Simulation summary

crystal & symmetry & measured & functional & result \\
\hline
NaNbO$_3$ & Pm$\bar{3}$m, No. 221 & band gap = 3.29 eV (cubic perovskite) & HSE06@PBE & calculated band gap 3.53 eV \\
ReWS$_3$Te & P3m1, No. 156 & - & LDA & density of states within about 0.2 eV of the Fermi level 0.439 states/eV per atom \\